zinc-blende GaSb in F-43m; B3PW91; theoretical Eg^dir 0.959 eV [experiment: band gap 0.72 eV (sphalerite, at Γ)]
TiIrMgAl in F-43m; evGW@r2SCAN; theoretical Eg^dir 1.674 eV